DFT results

1. Cu2CdGeSe4 (Pmn21), (010) surface, 13.7 Å film: r2SCAN+rVV10 E_surf 0.65 J m-2
2. Ti2WB2 (P4/mbm), (100) surface, 9.0 Å film: DFT-LDA (remark: doubtful: it includes the strain energy of another functional's geometry) E_surf 3.81 J m-2
3. TaTe₂Br₂ (C2/m), (010) surface plane, 12.5 Å thick film: r2SCAN meta-GGA (remark: doubtful: it includes the strain energy of another functional's geometry) E_surf -0.03 J m-2
4. CaZrP₂ (calcium zirconium phosphide) (R3m), (112̄0) surface plane, 9.4 Å thick film: r2SCAN+SOC (remark: doubtful: it includes the strain energy of another functional's geometry) E_surf 1.21 J m-2
5. intermetallic RhPt₂Pd₈ (C2/m), (001) surface plane, 17.7 Å thick film: r2SCAN meta-GGA E_surf 2.00 J m-2
6. Sc₃MnAl₃Si₂ (scandium manganese aluminum silicide) (P6̄2m), (101̄0) surface plane, 22.8 Å thick film: DFT-LDA (remark: not the ground state; doubtful: it includes the strain energy of another functional's geometry) E_surf 1.88 J m-2
7. intermetallic Co₄Pd₃ (Immm), (110) surface plane, 10.5 Å thick film: r2SCAN meta-GGA (remark: doubtful: it includes the strain energy of another functional's geometry) E_surf 1.67 J m-2
8. MoFePtNi (I-4m2), (100) surface, 7.2 Å film: MACE-MPA-0 (machine-learned potential) E_surf 2.36 J m-2
9. ZnTe (Pmmn), (010) surface, 13.2 Å film: PET-OMAD-S (machine-learned potential) E_surf 0.16 J m-2; vs expt.: ZnTe (F-43m): surface energy 0.56 J/m² ((110) face, fracture energy, fracture experiments)
10. Cs2LuAgF6 (Fm-3m), (110) surface, 12.9 Å film: DFT (PBEsol) E_surf 0.28 J m-2
11. Mo₃CoNi₂Si₃ (molybdenum cobalt nickel silicide) (Imm2), (010) surface plane, 6.1 Å thick film: DFT (PBEsol) E_surf 2.09 J m-2
12. intermetallic VAu₃ (P4/nmm), (100) surface plane, 4.7 Å thick film: DFT-LDA (remark: doubtful: it includes the strain energy of another functional's geometry) E_surf 1.86 J m-2